Simulation summary

- PtGeSi [P-62m]: PET-OMat-S (machine-learned potential) lowest zone-center optical phonon frequency (negative if imaginary) -87.53 cm-1
- LaRhNiP2 (lanthanum rhodium nickel phosphide) [I-4m2]: MACE-MPA-0 (machine-learned potential) lowest zone-center optical phonon frequency (negative if imaginary) 85.24 cm-1